1. ZnTe (space group F-43m) doped with 2.8×10²⁰ cm⁻³ Ga occupying 1.56% of the Zn sublattice, periodically arranged neutral impurities, cell dimensions from r2SCAN+rVV10 for the undoped crystal, no spin-orbit interaction: r²SCAN (remark: not checked against measurements; its carriers are neither clearly free nor bound) calculated mean energy of the majority-spin Ga s level in the gap (above the valence band edge) 1.57 eV, calculated bottom of the majority-spin Ga s level in the gap (above the valence band edge) 1.32 eV, calculated top of the majority-spin Ga s level in the gap (above the valence band edge) 1.63 eV, filling of the majority-spin Ga s level in the gap 97 %, share on Ga of the majority-spin Ga s level in the gap 30 %
2. ZnSe (space group F-43m) doped with 6.9×10²⁰ cm⁻³ Ga occupying 3.12% of the Zn sublattice, periodically repeated neutral dopants, lattice constants fixed at the undoped r2SCAN values, no SOC: LAK on r²SCAN geometries (remark: not checked against measurements; its carriers are neither clearly free nor bound) calculated mean energy of the majority-spin Ga s level in the gap (above the valence band edge) 2.27 eV, calculated bottom of the majority-spin Ga s level in the gap (above the valence band edge) 2.00 eV, calculated top of the majority-spin Ga s level in the gap (above the valence band edge) 2.34 eV, filling of the majority-spin Ga s level in the gap 97 %, share on Ga of the majority-spin Ga s level in the gap 36 %